DFT results

OH-terminated amorphous HfO2 (6.7 OH nm⁻²), reaction [C6H6N]* + InMe3 → Me* + [C6H6N]InMe2 (InMe3 = trimethylindium) at a full inhibitor layer of aniline (bound by aniline + OH* → C6H6N* + H2O; 4.2 per nm²), less one molecule per cell,, lateral cell area: 1.19 nm² by HSE06-D3(BJ)//r2SCAN+rVV10 (remark: not checked against measurements; one patch of a glass that a learned potential made) -> net reaction energy with reactants and products at infinite separation 1.15 eV